According to HISS, interstitial-type H defect near the boundary of non-crystalline HfO₂ on non-crystalline In₃GaZn₂O₈ (0.6 Å deep in amorphous HfO₂ measured from interface 1, site bonded to 1 O for charge +1 and to 2 Hf + 1 Zn for charge -1, Fermi level at the VBM of amorphous In₃GaZn₂O₈, H₂ molecules as reservoir) (remark: one site in one model; not checked against measurements) has a formation energy (charge +1) of -3.00 eV, a formation energy (charge 0) of 2.48 eV and a formation energy (charge -1) of 4.38 eV.
According to PBEsol on rescaled r2SCAN geometries, interstitial carbon (Cᵢ) diffusion in NiAl (nickel monoaluminide) (Pm3̄m, #221) (remark: not checked against measurements) has a migration barrier for diffusion in three dimensions (without zero-point energy) of 0.38 eV and a migration barrier for diffusion in three dimensions (with zero-point energy from r2SCAN) of 0.35 eV.